Simulation summary

Crystal & Case & Method & Remark & Result \\
\hline
amorphous oxide with a metal composition of In:Ga:Zn = 3:1:2 & In atom (with a share of the trapped electrons; neighbours O at 2.11, 2.15, 2.16, 2.28 and 2.41 Å; nearest metal In at 2.98 Å; 2.26 Å from the defect) at an O vacancy holding one H (charge -1; as H on metal; the missing O was bonded to 4 In; nearest metals In at 1.9 Å, In at 2.0 Å, In at 2.3 Å, In at 2.3 Å and Ga at 3.5 Å) & r²SCAN & such values missed their lab check, which had only other elements; a learned potential made the glass; metals trap two of the electrons, and in HSE06 such forms are almost never as stable as charge +1 & QCC C_Q for In-115 262 MHz; EFG tensor asymmetry 0.29 \\
amorphous oxide with a metal composition of In:Ga:Zn = 2:1:1 & In atom (bonded to 5 O at 2.11 to 2.24 Å) (the higher in coupling of 2 such), undefected host, quenched structure no. 2 & r²SCAN & such values missed their lab check, which had only other elements; a learned potential made the glass & QCC C_Q for In-115 231 MHz; EFG tensor asymmetry 0.36 \\
amorphous InGaZnO4 of low density (4.75 g/cm³) & In atom (bonded to 5 O at 2.04 to 2.24 Å), defect-free, quenched sample 8 & r2SCAN with semicore states & such values missed their lab check, which had only other elements; a learned potential made the glass & QCC C_Q for In-115 -106 MHz \\
amorphous In-Ga mixed oxide with a molar In-to-Ga ratio of 3:1 & In atom (neighbours O at 2.04, 2.09, 2.13, 2.19 and 2.37 Å; nearest metal In at 3.24 Å; 2.88 Å from the defect) at interstitial H (charge +1; as a hydroxyl; nearest metals In at 2.5 Å, In at 2.7 Å, In at 2.7 Å, In at 2.9 Å and In at 3.2 Å) & r²SCAN & such values missed their lab check, which had only other elements; a learned potential made the glass & QCC C_Q for In-115 -104 MHz; EFG tensor asymmetry 0.69 \\
amorphous oxide with a metal composition of In:Ga:Zn = 2:2:1 & In atom (neighbours O at 2.09, 2.10 and 2.17 Å; H at 1.75 Å; nearest metal In at 3.42 Å; 1.75 Å from the defect) at interstitial H (charge -1; as H on metal; nearest metals In at 1.7 Å, In at 3.1 Å, In at 3.2 Å, Ga at 3.4 Å and Ga at 3.5 Å) & LAK on r2SCAN geometries & such values missed their lab check, which had only other elements; a learned potential made the glass; usually not the lowest form at this charge; includes a lasting rearrangement of the glass & QCC C_Q for In-115 -323 MHz; EFG tensor asymmetry 0.82 \\
amorphous oxide with a metal composition of In:Ga:Zn = 1:3:2 & In atom (bonded to 6 O; to 5 O without the defect; 2.30 Å from the defect) at an O vacancy (charge +2; the missing O was bonded to 2 In, 1 Ga and 1 Zn; nearest metals Ga at 2.1 Å, In at 2.3 Å, Zn at 2.5 Å, In at 2.7 Å and Ga at 3.6 Å) & r²SCAN & such values missed their lab check, which had only other elements; a learned potential made the glass; includes a lasting rearrangement of the glass; the sign means little, as η is near 1 & QCC C_Q for In-115 -249 MHz; EFG tensor asymmetry 0.96 \\
amorphous oxide with a metal composition of In:Ga:Zn = 4:2:3 & In atom (bonded to 5 O at 2.08 to 2.29 Å), undefected host, quenched structure no. 3 & LAK on r2SCAN geometries & such values missed their lab check, which had only other elements; a learned potential made the glass & QCC C_Q for In-115 -100 MHz \\
amorphous In-Ga mixed oxide with a molar In-to-Ga ratio of 1:1 & In atom (bonded to 5 O; to 6 O without the defect; 2.54 Å from the defect) at an O vacancy (charge 0; the missing O was bonded to 3 In and 1 Ga; nearest metals Ga at 1.7 Å, In at 2.0 Å, In at 2.5 Å, In at 2.7 Å and In at 3.2 Å) & HSE06 on r2SCAN geometries & such values missed their lab check, which had only other elements; a learned potential made the glass; it may ionize in a larger cell & QCC C_Q for In-115 -145 MHz \\
amorphous In-Zn oxide (In:Zn = 1:5) & In atom (bonded to 6 O; 2.85 Å from the defect) at an O vacancy (charge +2; the missing O was bonded to 2 In and 2 Zn; nearest metals In at 1.8 Å, Zn at 2.2 Å, Zn at 2.5 Å, In at 2.9 Å and Zn at 3.2 Å) & r²SCAN & such values missed their lab check, which had only other elements; a learned potential made the glass & QCC C_Q for In-115 181 MHz; EFG tensor asymmetry 0.10 \\
In2O3 (amorphous) & In atom (bonded to 6 O; 3.85 Å from the defect) at an O vacancy holding two H (charge 0; as two H on metals; the missing O was bonded to 4 In; nearest metals In at 2.0 Å, In at 2.1 Å, In at 2.9 Å, In at 3.2 Å and In at 3.6 Å) & HSE06 on r2SCAN geometries & such values missed their lab check, which had only other elements; a learned potential made the glass; the structure isn't a minimum in HSE06; the sign means little, as η is near 1 & QCC C_Q for In-115 -148 MHz \\
amorphous oxide with a metal composition of In:Ga:Zn = 5:1:3 & In atom (bonded to 6 O at 2.11 to 2.35 Å) (the 3rd highest in coupling of 3 such), undefected host, quenched structure no. 1 & HSE06 on r2SCAN geometries & such values missed their lab check, which had only other elements; a learned potential made the glass; the sign means little, as η is near 1 & QCC C_Q for In-115 -201 MHz \\
amorphous In-Ga-Zn oxide (In:Ga:Zn = 10:1:1) & In atom (bonded to 5 O at 2.07 to 2.36 Å), defect-free, quenched sample 3 & r²SCAN & such values missed their lab check, which had only other elements; a learned potential made the glass & QCC C_Q for In-115 -131 MHz; EFG tensor asymmetry 0.73 \\